Calculated properties

* W_3 cluster adsorbed on Rh(111), lowest-energy geometry found, no chemical reaction with the support: RPBE (remark: the same calculation in r2SCAN+rVV10 missed its lab check) Eb = [n E_adatom/slab − E_cluster/slab − (n − 1) E_slab]/n 0.22 eV, energy to remove one atom from the cluster as an isolated adatom 0.92 eV, energy per atom relative to the bulk metal 1.53 eV, cluster binding energy per atom with respect to atoms in vacuum (> 0 if bound) 6.13 eV
* c-Si, (Va_Si + Ga_Si) complex, in the energetically most favorable arrangement on its migration route: r²SCAN (remark: this method missed its lab check) minimum principal component of the elastic dipole tensor, charge state -1, Fermi level at the valence band maximum (positive for expansion) -8.8 eV, middle of the three eigenvalues of the elastic dipole P, charge state q = -1, Fermi level pinned at the VBM, P > 0 for expansion -2.8 eV, largest elastic dipole eigenvalue at charge -1, Fermi energy at the valence-band maximum (positive if the lattice expands) -2.8 eV
* β-Ga₂O₃ (space group C2/m), Cr_Ga, charge 0, spin 3/2, on the Ga site with 6 O at a mean 2.00 Å, about Cs symmetry, nucleus: Ga with 6 O at 1.94 to 2.09 Å, 3.04 Å from the atom with the most spin, mean of 2 alike: PBEsol on HSE06 geometries CQ(⁶⁹Ga) 10.6 MHz, spin-up minus spin-down electron count in the atom's Voronoi cell 0.007 electrons
* gas-phase reaction SiMe3(GeH3) → SiMe3 + GeH3: ωB97M-V//PBE0-D3(BJ) bond dissociation energy at 298 K (as an enthalpy) 316.5 kJ mol⁻¹, free energy change ΔG for the reaction at 298 K, 1 bar 268 kJ mol⁻¹, free energy change ΔG for the reaction at 500 K, 1 bar 234 kJ mol⁻¹, free energy change ΔG for the reaction at 700 K, 1 bar 201 kJ mol⁻¹
* monoclinic B₄C (space group Cm), H_C, site 2a, first coordination shell 4 × B, average site–B distance 1.56 Å: HSE (remark: this method missed its lab check on levels) zero-phonon transition energy for electron capture by the q = 0 defect 2.87 eV, E_rel (e⁻ capture at q = 0) 0.61 eV, mean phonon energy ħω for electron capture at q = 0 86 meV, HR factor S, lower limit (e⁻ capture, charge state 0) 7.1, classical energy barrier to non-radiative electron capture by the defect in charge state 0 2.11 eV, PL band maximum ħω_max for radiative capture of a CBM electron in charge state 0 2.27 eV
* Si in place of Al at the RuAl(110) / TiN(111) (N-terminated) coincidence interface, areal solute density 1/1.64 nm⁻², commensurate 13:21 surface cells, θ = 11.3°, ε(TiN) = 1.7%, -1.2%: RPBE (remark: the same calculation in r2SCAN missed its lab check; an idealized interface, with no sites tried inside the TiN) change in Griffith work of interfacial separation per solute atom (Rice-Wang, negative if embrittling), solute on the RuAl fracture surface -0.12 eV
* bare W(110), Si atom (in C6H17N3Si; bonded to 3 N, and to 2 W of the surface) of reacted SiH(NMe2)3 (split into C6H18N3Si (on W) and H (on W)), coverage 0.88 per nm²: PBEsol ΔSCF on r2SCAN+rVV10 geometries (remark: its lab check passed, but had no case like this; other products may be lower) Si 2p3/2 core-electron binding energy (CEBE) from EF on a scale anchored to one measured line 101.14 eV
* bare Cu(111), bis(ethylcyclopentadienyl)ruthenium adsorbed on a full inhibitor layer of 1-hexyne (bound by BuCCH → C6H9* + ½ H2; 6.1 per nm²), less one molecule per cell,, 1.48 nm² cell: r2SCAN+rVV10 (remark: not checked against measurements) molecular ΔE_ads (negative for binding) -0.74 eV
* clean InP(110), surface In atom (bonded to 3 P; 0.7 Å below the surface's top heavy atom; one of 6 alike): PBEsol ΔSCF on r2SCAN+rVV10 geometries (remark: its calibration, in a metal, may not carry over) In 3d5/2 core ionization energy (vacuum-level reference, calibrated using one measured peak) 449.40 eV
* CuAl2 (space group I4/mcm), Ag on Al's site: r²SCAN Bader charge on Ag -0.60 e, Ag magnetic moment 0.0 μB, relaxation volume 1.9 Å^3, shortest Ag-Cu interatomic distance 2.67 Å, shortest Ag-Al interatomic distance 2.68 Å
* Al₂SiO₅ in the amorphous state, reaction Al-O + H2O → Al-OH + H-O of one molecule with one Al-O bond, at one 1.87 Å bond picked as typical, with the attacked Al bonded to 5 O, and the leaving O to 4 Al at angles of 84°, 123° and 138° to the bond, in the product: r2SCAN+rVV10 (remark: a learned potential made the glass; other bonds change too) Al(attacked)–O(leaving) distance 3.07 Å, Al–O distance (attacked atom to the molecule's O) 1.86 Å, distance between the O of the molecule and the transferred H 3.25 Å, distance between the leaving O and the transferred H 0.98 Å
* gas-phase reaction IrF6 + NH3 → IrF5(NH2) + HF: ωB97M(2)//PBE0-D3(BJ) (remark: not checked against measurements; the barrier from the reactants' complex may be much higher) single-step enthalpy of the transition state relative to separated reactants at 298 K 91.1 kJ mol⁻¹
* β-Si₃N₄(0001) terminated with 6.0 NH₂ and 6.0 NH groups per nm², reaction N-H* + Si2H6 → N-SiH3* + SiH4 (first ligand exchange), 1.50 nm² slab cell: transition-state theory on ωB97M-V//r2SCAN+rVV10 (remark: r2SCAN+rVV10 missed its lab check on barriers) log10 of the gas-surface reaction rate in s⁻¹ per free site at a reactant gas pressure of 1 Torr and 100 °C -12.0, log10 of the gas-surface reaction rate in s⁻¹ per free site at a reactant gas pressure of 1 Torr and 200 °C -9.1, log10 of the gas-surface reaction rate in s⁻¹ per free site at a reactant gas pressure of 1 Torr and 300 °C -7.2, log10 of the gas-surface reaction rate in s⁻¹ per free site at a reactant gas pressure of 1 Torr and 400 °C -5.8, log₁₀ of the first-order rate constant for reaction from the adsorbed state, in s⁻¹, at 100 °C -5.9, log₁₀ of the first-order rate constant for reaction from the adsorbed state, in s⁻¹, at 200 °C -2.1
* SiMe3Cl adsorbed on amorphous InGaZnO4 with 6.9 OH per nm², molecular adsorbate, areal density 0.86 nm⁻²: r2SCAN+rVV10 (remark: partly dissociated, with a bond stretched by over 18%; one small patch, and a learned potential made the glass; the surface is metastable, as it has a lower form; at best metastable, as a reacted form is lower in r2SCAN+rVV10) adsorbate charge state from Bader charge analysis (net charge, electron gain negative) 0.07 e, adsorption-induced vacuum level shift 0.47 eV
* monoclinic (P21/c) Hf0.25Zr0.75O2 with Ca on 3.12% of the cation sites and compensating vacancies on 1.56% of the O sites, stress-free, one quasi-random Zr24Hf7CaO63 cell: r²SCAN tr(ε^S)/3 (static, relative) 19.3, ε_min^S (static, smallest principal value) 16.1, middle eigenvalue of the static dielectric tensor at fixed strain 20.3, maximum principal value of the clamped static dielectric tensor (constant strain) 21.7
* clean C54-TiSi₂(001), surface Ti atom (bonded to 8 Si, and to Cl and Al of the adsorbate; 0.1 Å above the adsorbate-free surface's top heavy atom) beside reacted AlCl3 (inserted into a surface bond), surface concentration Γ = 0.64 nm⁻²: r2SCAN ΔSCF on r2SCAN+rVV10 geometries (remark: its lab check passed, but had no case like this; the thin slab distorts; the surface is metastable, as it has a lower form; other products may be lower) XPS chemical shift of Ti 2p3/2 from the substrate component 0.80 eV, Ti 2p3/2 core-level shift excluding final-state screening, relative to the same line of the substrate 1.25 eV, screening component of the substrate-referenced titanium 2p3/2 binding-energy shift -0.45 eV